{"formula": "wurtzite MgTe", "sg": "P63mc", "case": "+4.5% biaxial strain in the (10-10) plane", "xc": "DFT (PBE)", "theoretical smallest valence-to-conduction band gap at the same k-point [eV]": 1.844, "measured": "unstrained MgTe (β, wurtzite, P63mc): band gap 3.49 eV (direct)"}